First-principles data

Mg6PdCd2 in P-62m, #189 by PBEsol -> square-wire resistivity ρ (w = 8 nm, T = 300 K) 20.8 micro-ohm cm
LuZrCN in P4/mmm, #123 by PBEsol -> square-wire resistivity ρ (w = 8 nm, T = 300 K) 37.0 micro-ohm cm
HfZr in P-6m2, #187 by PBEsol -> square-wire resistivity ρ (w = 8 nm, T = 300 K) 46.1 micro-ohm cm
Li2MgCd in Fm-3m, #225 by PBEsol -> square-wire resistivity ρ (w = 8 nm, T = 300 K) 17.3 micro-ohm cm, phonon-limited resistivity–density product at 300 K 27.8 μΩ cm g/cm³
rock-salt LuS in Fm-3m by PBEsol -> square-wire resistivity ρ (w = 8 nm, T = 300 K) 26.9 micro-ohm cm
Y3GaBr3 in Pm-3m, #221 by PBEsol -> square-wire resistivity ρ (w = 8 nm, T = 300 K) 76.2 micro-ohm cm
Ni2CuBe2Si in P-3m1, #164 by PBEsol -> square-wire resistivity ρ (w = 8 nm, T = 300 K) 15.7 micro-ohm cm
Pd5AgP in P4/mmm by PBEsol -> square-wire resistivity ρ (w = 8 nm, T = 300 K) 22.1 micro-ohm cm